Computed values

Compound  System  Functional  Remark  Core-level Y 3d5/2 binding energy (from the vacuum level of the adsorbate-free surface, calibrated to one measured line) [eV]
surface-hydroxylated bixbyite-structured Y2O3(111) bearing 3.1 bridge-bonded OH per nm²  surface Y atom (bonded to 5 O, and to O of the adsorbate; 1.5 Å below the adsorbate-free surface's top heavy atom; one of 3 alike) beside the adsorbed product of the step OH* + MeSO3H → O3SMe* + H2O, surface coverage 0.52 nm⁻²  HSE06 ΔSCF on r2SCAN+rVV10 geometries  its lab check passed, but had no case like this; its calibration, in a metal, may not carry over; the product may have lower forms; less sure for a transition metal in a compound  160.25